DFT results

O at the fcc Cu Σ9 (114)[1-10] symmetric tilt GB, Γ = 1/1.08 atoms/nm² by RPBE (remark: the same calculation in r2SCAN missed its lab check) => lowest segregation energy, referenced to an interstitial site in bulk Cu (negative values favour segregation) -0.57 eV